francium fluoride (FrF) (Pm-3m)
functional: r2SCAN+U
calculated band gap: 6.02 eV